Simulation summary

compound & system & functional & remark & result \\
\hline
amorphous oxide of In and Zn in the atomic ratio 1:3 & O atom (bonded to 4 Zn; 3.94 Å from the defect) at an O vacancy holding one H (charge +1; as H on metal; the missing O was bonded to 4 Zn; nearest metals Zn at 1.9 Å, Zn at 2.0 Å, Zn at 2.0 Å, Zn at 3.0 Å and Zn at 3.5 Å) & HSE06 on r²SCAN geometries & such values missed their lab check; a learned potential made the glass & quadrupole coupling C_Q of ¹⁷O -2.01 MHz \\
Si$_{0.5}$Ge$_{0.5}$(100)-(2×1):H (one H per dimer atom) & etch step (*Ge)2(*SiH)Ge• + CH2F2(g) → (*Ge)2(*SiH)GeF + CH2F(g) (the dangling bond taking F from CH2F2), 1.22 nm² cell & r²SCAN+rVV10 & one random arrangement of the alloy & Ge-F distance at the transition state (a bond that the reaction forms) 2.05 Å; F-C distance at the transition state (a bond that the reaction breaks) 1.78 Å; lower bound on the transition state's imaginary frequency 635 cm-1 \\
Cu_Mo substitution at the coincidence-site-lattice interface between tetragonal MoSi$_{2}$(110) and β-Si$_{3}$N$_{4}$(0001) & one solute atom per 0.53 nm², matched at 3:1 surface cells, rotated by 29.9°, Si3N4 strained by 3.1% and 2.8% & r²SCAN & not checked against measurements; an idealized interface, with no sites tried inside the Si3N4; the fracture surfaces are metastable & free-surface segregation energy from a substitutional site in bulk MoSi2 (negative if bound) (solute on the MoSi2 fracture surface) -3.04 eV \\
hydroxyl-covered anatase TiO$_{2}$(001) with a terminal OH density of 4.7 × 10¹⁴ cm⁻² & C atom (in C4H12NSi; bonded to 2 H, N and C; one of 2 alike) of the adsorbed product of the step O-H* + SiH2(NEt2)2 → O-SiH2(NEt2)* + HNEt2, coverage 0.78 per nm² & r²SCAN ΔSCF on r²SCAN+rVV10 geometries & its lab check passed, but had no case like this; the real surface's full reconstruction is left out; the product may have lower forms & core-level C 1s binding energy (from the vacuum level of the adsorbate-free surface, calibrated to one measured line) 290.62 eV \\
GaAs (F-43m) at a substitutional Sn doping level of 6.9×10²⁰ cm⁻³ (As-site dopant fraction x = 3.12%) & periodic array of neutral dopants, at the undoped r2SCAN lattice, no spin-orbit coupling & TASK on r²SCAN geometries & not checked against measurements & Fermi level below the valence band edge (undoped host with as many holes in rigid bands) 0.236 eV; density of states at the Fermi level (undoped host with as many holes in rigid bands) 4.6e+21 per eV per cm³ \\
($\bar{1}$11)-oriented HfF$_{4}$ surface & reaction HfH2* + 2 F* → Hf vacancy + HfH2F2(g) at a top Hf atom (originally bonded to 6 F), 1.78 nm² cell & RPBE//r²SCAN+rVV10 & not checked against measurements & desorption energy of the etch product 1.61 eV \\
surface reaction Ni(CH$_{2}$CHCH$_{2}$)$_{2}$* → Ni(CH$_{2}$CHCH$_{2}$)(CH$_{2}$CCH$_{2}$)* + H* on nickel-terminated δ-Ni$_{2}$Si(100) (axes b < a < c) precovered with 13.4 silicon atoms/nm² & 1.05 nm² cell & RPBE//rev-vdW-DF2 & the barrier may be far too high, as the path may not begin at the reactant's lowest pose; the surface itself rearranges; the clean surface was searched harder than the layer; DFT didn't follow the whole path; it binds differently on the clean surface & energy of the transition state less that on the clean surface, both relative to the gas 0.49 eV \\
HfO$_{2}$/SiO$_{2}$ dielectric stack on the (001) surface of Si$_{0.5}$Ge$_{0.5}$ constrained in plane to the Si lattice constant & Si atom (bonded to 1 F at 1.61 Å, 2 Si at 2.37 to 2.44 Å and 1 Ge at 2.41 Å; bonded to the added F; 0.5 Å into the Si0.5Ge0.5 from the Si0.5Ge0.5/SiO2 interface at the channel's upper face) at a Si dangling bond (backed by two Si and one Ge) with added F (charge 0; 0.2 Å into the amorphous SiO2 from the Si0.5Ge0.5/SiO2 interface at the channel's upper face) in a stack & r²SCAN ΔSCF on HSE06 geometries & atoms' shifts narrowly missed their lab check; one small model of the interface; the alloy is an ordered stand-in; the frozen core made Si's shifts 12% too large in test molecules & core-level Si 2p binding-energy shift (relative to the same atom without the defect) 0.99 eV \\
F_i in a-Ga-Zn-O (Ga:Zn = 1:5) & - & DD-PBE0 & a learned potential made the glass; not checked against measurements; a lower hop is often missed; one hop doesn't show how mobile it is & standard deviation over sites of the lowest single-hop barrier (charge -1, F moves to another place) 0.31 eV \\
amorphous phase of In-Ga-Zn-O with 1:1:4 cation stoichiometry & O atom (bonded to 2 In and 2 Zn; 3.36 Å from the defect) at an O vacancy (charge 0; the missing O was bonded to 2 In and 2 Zn; nearest metals In at 1.5 Å, Zn at 1.8 Å, Zn at 2.2 Å, Ga at 3.0 Å and In at 3.1 Å) & HSE06 on r²SCAN geometries & such values missed their lab check; a learned potential made the glass & quadrupole coupling C_Q of ¹⁷O 1.45 MHz \\
gaseous TiH & name: titanium monohydride & B2GP-PLYP-D3(BJ)//ωB97X-D3(BJ) & this method's mean absolute error is over its lab check's limit & adiabatic electron affinity 0.63 eV \\
La interstitial in a-Cu$_{50}$Zr$_{50}$ & relaxed from the largest voids, mean over sites & r²SCAN & a learned potential made the glass & Bader charge of La (at the easiest hop's saddle) 0.54 e; Bader volume of La (at the easiest hop's saddle) 23.1 Å³; magnetic moment of La (at the easiest hop's saddle) 0 μB; distance from La to its nearest atom (at the easiest hop's saddle) 2.79 Å \\
the aqueous cleavage of the Al-Sb bond of AlCl2(H2O)-SbH2 (a cluster model of AlSb) by HF & 3 further explicit waters, etchant at 1 mol/L, a path on which the metal first binds the new group & LC-ωPBE-D3(BJ)/SMD//B3LYP-D4 & this method missed its lab check; the metal has fewer neighbors than in many solids, so may react far more easily than its film; the metal may hold too few waters; ωB97M-V's barriers on metals are below measured ones & Gibbs energy barrier at 25 °C (largest rise from the reactants or any minimum reached first) 40.6 kJ/mol; log10 of the Eyring rate per bond in s⁻¹ (25 °C, 1 mol/L of etchant) 5.7 \\
TiO$_{2}$ in the rutile structure with Ti partially replaced by Ga and Sb (1 and 1, respectively, in 16 formula units) & lowest arrangement found, stress-free, space group Fmm2, the ideal rutile cell's axes a ≤ b, single domain at 0 K and fixed strain & LDA & the same calculation in r2SCAN+rVV10 missed its lab check; functionals disagree over twofold along one direction; the cell is polar, so this may be a frozen ferroelectric's response; undoped rutile TiO2 comes out much too soft & lowest principal static permittivity 167; middle principal static permittivity 186; highest principal static permittivity 266 \\
interstitial-type O defect near the boundary of a SiO$_{2}$ layer on Si$_{3}$N$_{4}$ & 1.4 Å into the amorphous Si3N4 from interface 2, bonded to 2 Si at charge +2, bonded to 2 Si at charge -2 & HISS & one site in one model; includes a wider rearrangement of the stack; its depth differs with its charge; the same calculation in HSE06 missed its lab check & transition level above valence band of amorphous Si3N4 (+1/0) 1.08 eV \\
interstitial H near the interface of Hf0.5Zr0.5O2/SiO2 on Si(001) & 0.7 Å into the amorphous SiO2 from interface 2, the first interface of SiO2 with Hf0.5Zr0.5O2, bonded to 1 O at charge +1, bonded to 1 Si at charge -1 & TASK & one site in one model; shallow levels aren't counted; includes a wider rearrangement of the stack; its depth differs with its charge & stable charge across the gap of Si -1 e \\